DFT results

The reaction O-Zr(C5H5)(NMe2)2* + H2 → O-ZrH(C5H5)(NMe2)* + HNMe2 (co-reactant's ligand exchange; following O-H* + ZrCp(NMe2)3 → O-Zr(C5H5)(NMe2)2* + HNMe2; the grafted Zr is bonded to one O of the surface) on α-cristobalite SiO2(101) with 4.9 single silanols per nm² (1.63 nm² cell) was studied in transition-state theory on HSE06-D3(BJ)//r2SCAN+rVV10 with a ωB97M-V cluster correction (remark: r2SCAN+rVV10 missed its lab check on barriers), where its log10(r/s⁻¹) per free site from the gas at 1 Torr and 100 °C equals -10.1, its log10(r/s⁻¹) per free site from the gas at 1 Torr and 200 °C equals -7.0, its log10(r/s⁻¹) per free site from the gas at 1 Torr and 300 °C equals -5.0 and its log10(r/s⁻¹) per free site from the gas at 1 Torr and 400 °C equals -3.6.